Calculated properties

Calculations on a substitutional sodium impurity at the hafnium site in m-hafnium dioxide (charge -2, spin 1/2, about C1 symmetry, nucleus: Hf with 7 O at 1.94 to 2.28 Å, 2.1 Å from the atom with the most spin) with HSE06 (remark: this charge is never the stable one; the isotropic part lacks core polarization) yield an isotropic hyperfine coupling constant of ¹⁷⁷Hf of -20.9 MHz and a ¹⁷⁷Hf dipolar HFC A_dip (A∥ = A_iso + 2A_dip) of 1.44 MHz.